## tetragonal Cs5CoSeO2 [P4/mmm]
r2SCAN results
remark: doubtful
hole mass (harmonic mean over directions): 6.895 m_e

## tetragonal TiSiO4 [I4_1/a], +1.5% strain applied along the [110] axis
r2SCAN results
remark: doubtful
hole mass (harmonic mean over directions): 1.505 m_e

## Ag3TaS3Te [R3m]
r2SCAN results
hole mass (harmonic mean over directions): 0.689 m_e
shear modulus (Hill average): 11.34 GPa
Young's modulus (Hill average): 29.26 GPa
elastic constant C11: 41.46 GPa
elastic constant C12: 15.76 GPa

## cubic Mg6GeO8 [Fm-3m], ε_biax = +1.6% in the (001) plane, all other strains zero
BLYP results
remark: doubtful
hole mass (harmonic mean over directions): 2.663 m_e

## monoclinic Sr2HfPtO6 [C2/m], at a pressure of 20 GPa
r2SCAN results
remark: doubtful
hole mass (harmonic mean over directions): 2.979 m_e

## monoclinic C4H12Cl2PtS2 [P2_1/c], at a pressure of 1 GPa
rVV10 results
remark: doubtful
hole mass (harmonic mean over directions): 9.082 m_e

## monoclinic CdGe2Br6 [C2/m], same cell size and shape as PbGe2Br6
LDA results
hole mass (harmonic mean over directions): 1.065 m_e

## monoclinic C14H8Se2 [P2_1/c], same cell size and shape as C14H8S2
LDA results
remark: doubtful
hole mass (harmonic mean over directions): 2.032 m_e